Q: What does PBEsol on HSE06 geometries give for the N_{O}-Vac_{Al} associate in sapphire (aluminum oxide) (charge -3, spin 1/2, about C1 symmetry, nucleus: Al with 6 O at 1.91 to 1.92 Å, part of the defect, 3.71 Å from the atom with the most spin)?
A: The ²⁷Al quadrupolar coupling constant is 3.78 MHz and the spin density integrated over the atom's Voronoi cell is 0.000 electrons.

Task: estimate the transition-state theory on CCSD(T)//PBE0-D3(BJ) result for the gas-phase reaction Hf(NMe2)3(OMe) → HfH(NMe2)3 + HCHO (remark: not checked against measurements; the saddle lies below the separated products).
Answer: log10 of the high-pressure-limit rate constant in s⁻¹ at 200 °C -14.2, log10 of the high-pressure-limit rate constant in s⁻¹ at 300 °C -9.4 and log10 of the high-pressure-limit rate constant in s⁻¹ at 400 °C -5.9